DFT results

crystal	symmetry	system	method	magnetic moment [μB/atom]
Nb2RuIrO8	Imm2	+0.5% biaxial strain in the (001) plane	LDA	0.0